DFT results

Task: estimate the DFT-PBEsol result for AgIrMoRu (P3m1, no. 156) (with the lattice vectors of RuIrAgCu).
Answer: avg. NN distance r_NN 2.628 Å and avg. NN distance at the Mo site (12 neighbors) 2.704 Å

Q: What does DFT-PBEsol give for AgCuSn2 (Pmm2, no. 25) (with the lattice vectors of AgCuAl2)?
A: The avg. NN distance r_NN is 2.654 Å and the avg. NN distance at the Sn site (12 neighbors) is 2.758 Å.